{"compound": "gallium zinc oxide (amorphous, 5 Ga per 1 Zn)", "system": "Ga atom (bonded to 4 O; 2.79 Å from the defect) at an O vacancy holding two H (charge +2; as one H on metal and a hydroxyl; the missing O was bonded to 3 Ga; nearest metals Ga at 1.9 Å, Ga at 2.0 Å, Ga at 2.1 Å, Zn at 3.0 Å and Ga at 3.1 Å)", "method": "DFT (r2SCAN)", "remark": "such values missed their lab check; a learned potential made the glass", "quadrupole interaction constant C_Q of the ⁷¹Ga nucleus [MHz]": 14.2, "EFG asymmetry parameter η": 0.68}
{"compound": "pair of oxygen atoms replacing neighboring selenium atoms on opposite faces of a free-standing 2H-phase MoSe2 monolayer", "method": "rev-vdW-DF2", "remark": "a lower bound, as the guest's own compounds aren't counted; not checked against measurements", "energy of formation when neutral, molybdenum-rich, taking oxygen from O2 gas [eV]": -5.29, "energy of formation when neutral, selenium-rich, taking oxygen from O2 gas [eV]": -3.45}
{"compound": "N-precovered Ir(111) (5.8 × 10¹⁴ N cm⁻²): H2* → 2 H*", "system": "1.03 nm² cell", "method": "harmonic transition-state theory on rev-vdW-DF2", "remark": "this method missed its lab check on clean surfaces' barriers; the saddle is mainly another motion than the bond's breaking", "300 °C reverse rate constant per site at unit coverages, log10(k/s⁻¹)": 7.6, "log10(reaction probability per collision from the gas) at 300 °C, site blocking by the layer ignored": -0.2}
{"compound": "indium gallium oxide (amorphous, 2 In per 1 Ga)", "system": "Ga atom (neighbours O at 1.82, 1.85, 2.09 and 2.10 Å; H at 1.55 Å; nearest metal In at 3.20 Å; 1.55 Å from the defect) at an O vacancy holding one H (charge -1; as H on metal; the missing O was bonded to 1 In and 2 Ga; nearest metals Ga at 1.7 Å, Ga at 1.9 Å, In at 1.9 Å, In at 3.2 Å and In at 3.3 Å)", "method": "DFT (r2SCAN)", "remark": "such values missed their lab check; a learned potential made the glass; it may ionize in a larger cell; metals trap two of the electrons, and in HSE06 such forms are almost never as stable as charge +1", "quadrupole interaction constant C_Q of the ⁷¹Ga nucleus [MHz]": -33.9, "EFG asymmetry parameter η": 0.76}
{"compound": "monoclinic ZrO2", "space_group": "P2_1/c", "system": "Co(Zr), charge +1, spin 2, about C1 symmetry, nucleus: O with 1 Co at 1.92 Å and 2 Zr at 2.08 to 2.09 Å, 1.92 Å from the atom with the most spin", "method": "PBEsol on HSE06 geometries", "remark": "a lower, rearranged state exists; the ground state is unsure; another electronic state than HSE06's", "¹⁷O Fermi contact term [MHz]": -2.89, "uniaxial hyperfine constant b of the oxygen-17 nucleus (A∥ = a + 2b) [MHz]": 0.51, "CQ(¹⁷O) [MHz]": -6.15, "integrated spin magnetization in the atom's Voronoi volume [electrons]": -0.019}
{"compound": "α-quartz GeO2", "space_group": "P3_121", "system": "Pt(Ge)", "method": "r²SCAN with HSE06 band edges", "remark": "such peaks were too low in GaN", "PL band maximum ħω_max for radiative capture of a CBM electron in charge state +1 [eV]": 2.35}
{"compound": "the gas-phase dissociative electron attachment e⁻ + CrO2(NEtMe)2 → CrO(NEtMe)2⁻ + O", "method": "B2GP-PLYP-D3(BJ)//ωB97X-D3(BJ)", "remark": "not checked against measurements; the double hybrid and the other functionals disagree", "thermodynamic threshold energy at 0 K [eV]": 5.75}
{"compound": "MgZn7Se8", "space_group": "F-43m", "system": "Co on Mg's site, an ordered alloy", "method": "DD-RSH-CAM", "nearest-neighbour Co–Se distance, charge state 0 [Å]": 2.47, "off-centre displacement of the Co atom at charge 0 [Å]": 0.00}
{"compound": "GaP", "space_group": "F-43m", "system": "In on Ga's site at the P core of the 90° Shockley partial, Burgers vector 1/6⟨112⟩, line along ⟨110⟩, glide plane (111), core structure: glide set, with the double-period reconstruction, one defect per 15.4 Å of line", "method": "HSE06 on r²SCAN geometries", "remark": "not checked against measurements; includes the potential of a charged line, which depends on the cell", "charge transition level ε(0/-2) at the dislocation core, relative to the bulk VBM [eV]": 1.06}
{"compound": "polar orthorhombic (Pca21) HfO2 with Si on 3.12% of the cation sites and Ti on 3.12% of the cation sites", "system": "stress-free, one quasi-random Hf30SiTiO64 cell, uniform polarization reversal with the polar and spacer layers swapping roles", "method": "r²SCAN+rVV10", "remark": "not checked against measurements", "barrier height for polarization switching [meV per formula unit]": 51.1, "E_reversed − E_initial (dopants fixed in place) [meV per formula unit]": 0.2, "spontaneous polarisation along c, taken as half the switched charge [μC/cm²]": 47.9}
{"compound": "amorphous-phase SrTiO3", "system": "reaction Ti-O + HCl → Ti-Cl + H-O of one molecule with one Ti-O bond, at one 1.79 Å bond picked for a low transition state, with the attacked Ti bonded to 5 O, and the leaving O to 2 Ti and 1 Sr at angles of 106° and 157° to the bond", "method": "r²SCAN+rVV10", "remark": "a learned potential made the glass; other bonds change too; the molecule falls apart with no barrier; the attacked bond doesn't fully break", "ΔE_ZPE for the reaction (starting from the free gas and the empty glass) [eV]": 0.16}
{"compound": "Si-doped AlP (F-43m, 6.25% of Al sites substituted, 1.5×10²¹ cm⁻³)", "system": "periodic array of neutral dopants, at the undoped r2SCAN lattice, no spin-orbit coupling", "method": "LAK on r²SCAN geometries", "remark": "not checked against measurements", "Fermi level relative to the conduction band minimum [eV]": 0.417}
{"compound": "protolytic elimination of HF from RuClF4 + HCl to form RuCl2F3 in the gas phase", "method": "ωB97M-V//ωB97X-D3(BJ)", "Eckart tunneling correction factor for the highest transition state at 100 °C": 1, "Eckart tunneling correction factor for the highest transition state at 200 °C": 1, "Eckart tunneling correction factor for the highest transition state at 300 °C": 1, "Eckart tunneling correction factor for the highest transition state at 400 °C": 1}
{"compound": "perovskite-type SrHfO3 with 1 Zn on the Hf sublattice and 1 vacancy on the O sublattice per 8 formula units", "system": "lowest arrangement found, stress-free, space group P1, pseudocubic axes a ≤ b ≤ c", "method": "DFT (PBEsol)", "remark": "not checked against measurements", "unit-cell edge length a [Å]": 4.059, "b-axis length [Å]": 4.061, "lattice parameter c [Å]": 4.066, "V/Z [Å^3]": 67.02, "mean angle subtended at a shared anion by adjacent octahedral cations [°]": 157.0, "max(abs(α − 90°), abs(β − 90°), abs(γ − 90°)) [°]": 0.3}
{"compound": "monoclinic HfO2", "space_group": "P21/c", "system": "Sr on Hf's site next to Ta on Hf's site, charge 0, spin 1/2, about C1 symmetry", "method": "DD-PBE0 on HSE06 geometries", "sum of Hf atomic spin populations [electrons]": -0.03, "sum of O atomic spin populations [electrons]": 1.01, "sum of Sr atomic spin populations [electrons]": 0.02, "sum of Ta atomic spin populations [electrons]": 0.00}
{"compound": "indium zinc oxide (amorphous, 2 In per 1 Zn)", "system": "In atom (bonded to 4 O; to 5 O without the defect; 2.78 Å from the defect) at an O vacancy (charge +2; the missing O was bonded to 3 In and 1 Zn; nearest metals In at 2.3 Å, Zn at 2.4 Å, In at 2.7 Å, In at 2.8 Å and In at 3.0 Å)", "method": "DFT (r2SCAN)", "remark": "not checked against measurements; a learned potential made the glass; includes a lasting rearrangement of the glass; without the cell's charged background, about 0.2 eV higher per unit of positive charge; with the core hole its sign may differ", "ΔEB(In 1s, initial state) with respect to the pristine-film In average [eV]": 0.29, "In 1s binding energy shift in the initial-state approximation, relative to the same atom without the defect [eV]": 0.58}
{"compound": "(110) surface of RuAl with 1.0 terrace Cl per nm²", "system": "etch step *Ru + *Cl → RuCl(g) (the Ru is an adatom, and takes Cl from the terrace), 1.00 nm² cell", "method": "RPBE//r²SCAN+rVV10", "remark": "not checked against measurements; its electronic state is in doubt; r2SCAN+rVV10's magnetism here may be an artefact; the open-shell product is less sure", "overall activation barrier including product desorption (maximum energy increase from any state to a subsequent one) [eV]": 4.65}
{"compound": "amorphous SiO2 with 2.1 OSiMe3 and 2.1 OH per nm²", "system": "surface Si atom (bonded to O and 2 C, and to O of the adsorbate; 1.9 Å below the adsorbate-free surface's top heavy atom) beside reacted benzaldehyde (turned into C8H9O (with CH3 from the slab, on Si)), coverage 0.69 per nm²", "method": "r²SCAN on r²SCAN+rVV10 geometries", "remark": "one small patch, and a learned potential made the glass; the surface is metastable, as it has a lower form; other products may be lower", "ground-state partial charge on Si from Bader analysis [e]": 2.99, "Bader atomic charge q(Si) in the core-hole final state, hole charge counted [e]": 2.60}
{"compound": "Ge dangling bond (backed by two Si and one Ge) with B in place of the Ge near the interface of SiO2 on relaxed Si0.25Ge0.75(001)", "system": "1.4 Å into the Si0.25Ge0.75 from interface 1", "method": "hybrid DFT (HSE06)", "remark": "one site in one model; this method missed its lab check", "isotropic B-11 hyperfine coupling constant of the atom with the largest spin density, charge state -1 [MHz]": 54.9}
{"compound": "clean Cu(100)", "system": "Si atom (in Cl2HSi; bonded to H and 2 Cl, and to 4 Cu of the surface) of reacted SiHCl3 (split into Cl2HSi (on Cu) and Cl (on Cu)), coverage 0.99 per nm²", "method": "RPBE ΔSCF on r²SCAN+rVV10 geometries", "remark": "its lab check passed, but had no case like this; other products may be lower", "Si 2p3/2 core-level binding energy relative to EF (calibrated against one experimental peak) [eV]": 100.97}
{"compound": "single Rh impurity atom in a bond-switched amorphous SiO2 network at ordinary density", "system": "charge +3, mean over cells' lowest sites", "method": "DFT (r2SCAN)", "remark": "this method missed its lab check; the glass is a bond-switching model", "shortest Rh–X distance (X = any atom) [Å]": 2.00}
{"compound": "polar orthorhombic (Pca21) Hf0.5Zr0.5O2 with La on 12.5% of the cation sites and W on 6.25% of the cation sites", "system": "stress-free, one quasi-random Hf13Zr13La4W2O64 cell, lowest unconstrained path found for polarization reversal in 32 formula units", "method": "HSE06 on r²SCAN+rVV10 geometries", "remark": "not checked against measurements; the path passes a structure below both polar states", "barrier height for polarization switching [meV per formula unit]": 2.0}
{"compound": "Re diffusion in Rh (bulk)", "method": "RPBE", "remark": "the same calculation in r2SCAN missed its lab check", "energy of substitutional Re relative to the lowest-energy Re configuration there [eV]": 0.00}
{"compound": "Si substituted for Cu at the metastable coincidence heterointerface between Al-terminated (001)-oriented θ-CuAl2 and N-terminated (0001)-oriented WC-prototype TaN", "system": "one solute atom per 1.08 nm², matched at 3:15 surface cells, rotated by 15°, TaN strained by 0.1% and -3.7%", "method": "RPBE", "remark": "not checked against measurements; an idealized interface, with no sites tried inside the TaN; the clean interface may be only metastable; a lower structure may exist", "segregation energy at the most stable site, relative to a substitutional site in bulk CuAl2 (negative = favorable segregation) [eV]": -0.36}
{"compound": "atomic B on the tetragonal WSi2(112) surface terminated by Si", "system": "1.2 B atoms/nm², most stable site", "method": "RPBE on rescaled rev-vdW-DF2 geometries", "remark": "the same calculation in rev-vdW-DF2 missed its lab check on pure metals; metastable, as a structure with a displaced host atom lies lower", "B chemisorption energy (gas ref. BH3 − 3/2 H2, exothermic negative) [eV]": 0.37}
{"compound": "N,F-codoped polar orthorhombic ZrO2 (Pca2_1) with N on 1.56% and F on 1.56% of the anion sites", "system": "stress-free, Zr32O62NF cell, uniform polarization reversal with oxygen crossing the cation planes, through Pbcm", "method": "r²SCAN+rVV10", "mean anion displacement relative to the cations [Å]": 0.701, "path-averaged Z* per anion [e]": -1.99}
{"compound": "ordered In0.75Al0.25As", "space_group": "P-43m", "system": "Pd(In), an ordered alloy", "method": "hybrid DFT (HSE06)", "remark": "spin-orbit coupling matters here, and is left out; less sure for a partly filled d or f shell; a charge may not be stable", "(0/1+) thermodynamic transition level above the valence band edge [eV]": 0.10, "(0/1+) thermodynamic transition level below the conduction band edge [eV]": 0.94}
{"compound": "ordered Hf0.5Zr0.5O2", "space_group": "Pc", "system": "N(O)-N(O) complex, polar orthorhombic phase, Hf and Zr in alternate (001) planes, charge +1, spin 1/2, on the O site with 1 Hf and 2 Zr at a mean 2.11 Å and the O site with 1 Hf and 2 Zr at a mean 2.11 Å, about C1 symmetry, nucleus: Hf with 6 O at 2.05 to 2.23 Å and 2 N at 2.16 to 2.90 Å, 2.16 Å from the atom with the most spin", "method": "hybrid DFT (HSE06)", "integrated spin magnetization in the atom's Voronoi volume [electrons]": 0.003, "d-orbital spin population in the atom's PAW sphere [electrons]": 0.001}
{"compound": "gallium zinc oxide (amorphous, 1 Ga per 5 Zn)", "system": "O atom (neighbours Ga at 1.91 Å (which has 4 O), Zn at 1.96 Å (4 O), Zn at 1.98 Å (3 O), Zn at 1.98 Å (3 O); 2.64 Å from the defect) at an O vacancy holding one H (charge +1; as H on metal; the missing O was bonded to 5 Zn; nearest metals Zn at 2.1 Å, Zn at 2.1 Å, Zn at 2.4 Å, Zn at 2.4 Å and Zn at 2.8 Å)", "method": "HSE06 ΔSCF on r²SCAN geometries", "remark": "not checked against measurements; a learned potential made the glass; without the cell's charged background, about 0.2 eV higher per unit of positive charge", "O 1s core-level binding energy shift relative to the O average in the defect-free film [eV]": 0.82}
{"compound": "amorphous-phase Sc2O3", "system": "one He atom, at one cell's lowest site, centred 2.06 Å from the nearest atom of the undisturbed glass, closest contact He to Sc 2.29 Å, at rest", "method": "r²SCAN+rVV10", "remark": "a learned potential made the glass", "highest harmonic vibrational wavenumber of the guest in the rigid glass [cm^-1]": 490, "ω_harm of the guest (2nd highest mode, fixed host) [cm^-1]": 310, "3rd highest harmonic frequency from the guest-only partial Hessian [cm^-1]": 200}
{"compound": "(2×1)-reconstructed Si(001) slab with the remaining surface sites capped by H atoms", "system": "reaction Br* + H* → HBr(g) (recombinative desorption) at facing atoms of two dimer rows (Si-Br and Si-H), 2.36 nm² cell", "method": "rev-vdW-DF2//r²SCAN+rVV10", "remark": "r2SCAN+rVV10 missed its lab check on barriers; no saddle was found", "activation energy [eV]": 3.26}
{"compound": "added Rh atom in borophosphosilicate glass, 3 B + 2 P per 14 Si", "system": "charge +1, mean over cells", "method": "DD-PBE0 on r²SCAN geometries", "remark": "not checked against measurements; the glass is a bond-switching model", "ΔE‡ for 10 Å migration from the lowest-energy site [eV]": 1.61}